Simulation summary

Calculations on Zr3Ti3SiAs2 (P31m, no. 157) with HISS yield a density of electronic states g(E) within roughly 0.4 eV on either side of the Fermi level of 0.315 states/eV per atom.
With PBEsol, we obtain for the (100) surface plane of Ga4AlAs5 (I-4, no. 82) (d_slab = 18.0 Å) an average nearest-neighbor distance ⟨dNN⟩ of 2.474 Å, a slab thickness d between the centres of the outermost atoms of 17.60 Å and a minimum distance between any two atoms of 2.428 Å.
With PBEsol, we obtain for HfTa5W6 (Immm, no. 71) a B0 of 247 GPa.
Calculations on LiCuHPS4 (P1, no. 1) with HSE06 yield a calculated electronic band gap of 2.94 eV.
Calculations on a film, in (110) orientation, of Mg2Sc2MnS6 (ca. 10 Å thick, in the ordered crystal's own setting) with r²SCAN yield an IP of 5.30 eV.
Calculations on the neutral Fe_Ni defect in FeNi2 (P-3m1, no. 164) (27-atom host supercell) with r²SCAN+rVV10 yield a density of electronic states g(E) within roughly 0.4 eV on either side of the Fermi level of 0.829 states/eV per atom, a DOS spin polarization near EF of -66.78 %, a total magnetic moment per cell of 40.53 μ_B and a largest atomic spin magnetic moment of 3.093 μ_B.
Calculations on the (101) surface plane of iron thioindate (I-42m, no. 121) (d_slab = 4.9 Å) with HSE06 (remark: doubtful) yield an electron affinity of 4.26 eV.
With SCAN+rVV10, we obtain for the B_C defect in LiScC2O6 (R-3, no. 148) (site fraction 1/8) (remark: doubtful: it includes the strain energy of another functional's geometry) a substitutional energy of -0.66 eV.
Calculations on a (10-10) film of Hf2Mn3Fe (about 12 Å thick (on the ordered crystal's own axes)) with PBEsol yield an a-axis lattice constant of 4.801 Å, a unit cell dimension b of 8.091 Å, an average nearest-neighbor distance ⟨dNN⟩ of 2.516 Å and a thickness excluding van der Waals radii of 11.24 Å.
Calculations on the (110) surface plane of Fe2Co5Ni2Si (P4/mmm, no. 123) (d_slab = 5.2 Å) with PBEsol yield an average nearest-neighbor distance ⟨dNN⟩ of 2.361 Å, a slab thickness d between the centres of the outermost atoms of 4.167 Å and a minimum distance between any two atoms of 2.242 Å.
Calculations on the Sb_Te defect (site 4 of 4) in HfZr3Se4Te4 (Cm, no. 8) (doped with 12.5% antimony) with rMS-RPBEl yield a density of electronic states g(E) within roughly 0.4 eV on either side of the Fermi level of 0.263 states/eV per atom.
Calculations on the Bi_Sn defect (next to 1 Ge and 3 Sn) in Sn3Ge7Si2 (P3m1, no. 156) (site fraction 1/9) with PBEsol yield a density of electronic states g(E) within roughly 0.4 eV on either side of the Fermi level of 0.243 states/eV per atom.